dissociation of adsorbed CH3C(C)OH into adsorbed CH3C(C)O and adsorbed H on the Ru/Si-terminated (110) surface of CsCl-type RuSi by rev-vdW-DF2 (remark: not checked against measurements) => reaction energy (each species adsorbed separately) -0.02 eV